Computed values

formula & symmetry & system & theory & remark & result \\
\hline
Pr2Fe2O3Se2 & I4/mmm & - & SOGGA & - & average DOS within approximately ±0.2 eV of the Fermi level 2.549 states/eV per atom; spin polarisation near the Fermi level 73.60 %; highest spin magnetic moment among all atomic sites 3.032 Bohr magnetons \\
LaIrSn2 & Cmcm & - & HISS & - & average DOS within approximately ±0.2 eV of the Fermi level 0.341 states/eV per atom \\
Au2CuSb & P4/mmm, No. 123 & using the Au2CuBi cell parameters & AM05 & doubtful & average DOS within approximately ±0.2 eV of the Fermi level 0.306 states/eV per atom \\
Ru2Pt7 & P-31m, No. 162 & - & AM05 & - & average DOS within approximately ±0.2 eV of the Fermi level 1.450 states/eV per atom \\
Pb4HgSeTe4 & I4mm, No. 107 & - & TM & - & average DOS within approximately ±0.2 eV of the Fermi level 0.348 states/eV per atom \\
Ta4AlGe & I422 & - & rev-vdW-DF2 & - & average DOS within approximately ±0.2 eV of the Fermi level 0.608 states/eV per atom \\
Sc4GeTe3 & Pm-3m & - & r2SCAN+SOC & - & average DOS within approximately ±0.2 eV of the Fermi level 0.434 states/eV per atom \\
VNi5 & Cmmm, No. 65 & -3% uniaxial deformation along [001] & DFT (r2SCAN) & - & average DOS within approximately ±0.2 eV of the Fermi level 1.055 states/eV per atom; strain energy 5.055 meV per atom; uniaxial stress (+ tensile, − compressive) -4.952 GPa \\
Ni3AgCuIn3 & Pmm2, No. 25 & - & DFT-PBEsol & - & average DOS within approximately ±0.2 eV of the Fermi level 0.548 states/eV per atom \\
Hf2VSSe5 & P3m1, No. 156 & - & DFT (LDA) & - & average DOS within approximately ±0.2 eV of the Fermi level 0.374 states/eV per atom; spin polarisation near the Fermi level 76.13 %; highest spin magnetic moment among all atomic sites 1.167 Bohr magnetons \\
Nb2TaAu2 & I4/mmm & - & MS-PBEl & - & average DOS within approximately ±0.2 eV of the Fermi level 0.644 states/eV per atom \\
Sn2TiSe6 & P-31m, No. 162 & - & rev-vdW-DF2 & - & average DOS within approximately ±0.2 eV of the Fermi level 0.486 states/eV per atom \\
La4PbAsTe2 & P2/m, No. 10 & - & hybrid DFT (HSE06) & - & average DOS within approximately ±0.2 eV of the Fermi level 0.299 states/eV per atom \\
Mo2RhPt & Cmmm, No. 65 & - & TPSS & - & average DOS within approximately ±0.2 eV of the Fermi level 0.730 states/eV per atom; average band velocity magnitude at EF 4.665 10⁵ m/s \\
AlZrSc5Sn & Amm2, No. 38 & - & N12 & - & average DOS within approximately ±0.2 eV of the Fermi level 1.667 states/eV per atom \\
Mg2RuIn & P63/mmc, No. 194 & - & DFT-PBEsol & - & average DOS within approximately ±0.2 eV of the Fermi level 0.516 states/eV per atom \\